Simulation summary

compound & symmetry & case & theory & result & experiment \\
\hline
Ba$_{4}$N$_{2}$HI & R-3m, No. 166 & +2.25% uniaxial strain along [0001] & HSE06 & calculated E$_{g}$^dir 2.129 eV & - \\
ordered CdS$_{0.2}$Te$_{0.8}$ & R3m, No. 160 & +1.6% uniaxial strain along [1-100], other dimensions held & HSE06 & calculated E$_{g}$^dir 1.100 eV; E$_{strained}$ − E$_{unstrained}$ 1.713 meV atom⁻¹; longitudinal stress in uniaxial tension (+) or compression (−) 1.021 GPa & - \\
Ge$_{5}$Si & P-3m1, No. 164 & - & r²SCANh & calculated E$_{g}$^dir 0.660 eV & - \\
GaB$_{2}$NP$_{2}$ & P3m1, No. 156 & on the lattice of GaB2NAs2 & LDA & calculated E$_{g}$^dir 0.637 eV & - \\
CdO & F-43m & - & AK13 & calculated E$_{g}$^dir 0.987 eV & CdO (Fm-3m): smallest direct gap = 2.3 eV (approximate) \\
Na$_{2}$ScGaS$_{4}$ & I-4, No. 82 & - & r²SCAN & calculated E$_{g}$^dir 3.156 eV & - \\
B1 CaO & - & -1% biaxial strain in the (110) plane & PBEsol0 & calculated E$_{g}$^dir 6.333 eV; E$_{strained}$ − E$_{unstrained}$ 2.261 meV atom⁻¹; mean in-plane stress σ$_{∥}$ (positive = tensile) -2.695 GPa & unstrained CaO (NaCl type, Fm-3m): smallest direct gap = 6.88 eV (single crystal, 2 K, direct gap at X point) \\
KAuC$_{2}$ & P4/mmm, No. 123 & - & HSE06 & calculated E$_{g}$^dir 3.023 eV & - \\
Al2PAs & P-4m2 & -2.4% uniaxial strain along [001] & HSE06 & calculated E$_{g}$^dir 1.966 eV & - \\
BaLuO6I & P312 & +1% biaxial strain in the (0001) plane & DD-r²SCANH+SOC & calculated E$_{g}$^dir 5.876 eV & - \\
Ba$_{2}$LaTaO$_{6}$ & R-3, No. 148 & -1.2% biaxial strain in the (10-10) plane & PBEsol & calculated E$_{g}$^dir 3.754 eV & - \\
KPtO$_{6}$I & P312, No. 149 & +1.5% biaxial strain in the (11-20) plane, other dimensions held & r²SCAN+D3(BJ) & calculated E$_{g}$^dir 2.526 eV & - \\
TlYS$_{2}$ & R3m, No. 160 & on the lattice of CsYS2 & DD-RSH-CAM & calculated E$_{g}$^dir 3.659 eV & - \\
GaS & Pnnm, No. 58 & +2% uniaxial strain along [100] & PBEsol & calculated E$_{g}$^dir 2.139 eV & unstrained GaS (P63/mmc): smallest direct gap = 2.8 eV (298 K, approximate one-photon absorption edge) \\
Mg5Se3Te2 & Imm2 & - & GW (G0W0 from r²SCAN) & calculated E$_{g}$^dir 3.529 eV & - \\
ZrFeRhGa & F-43m, No. 216 & -0.75% biaxial strain in the (001) plane & MS-PBEl & calculated E$_{g}$^dir 0.210 eV & - \\